{"formula": "Ta3Al2N", "sg": "No. 213", "case": "Si in an interstitial position (Si(i))", "xc": "r²SCAN", "Δμ_tot of the cell upon incorporation of a single Si atom [μ_B]": 0.00}
{"formula": "UZrC2", "sg": "No. 166", "case": "Si in an interstitial position (Si(i))", "xc": "r²SCAN", "Δμ_tot of the cell upon incorporation of a single Si atom [μ_B]": 0.47}